Computed values

MgHfN2 (R-3m) (-0.5% [0001] uniaxial strain) was studied in OFR2, where its calculated lowest direct band-gap energy E_dir equals 2.465 eV.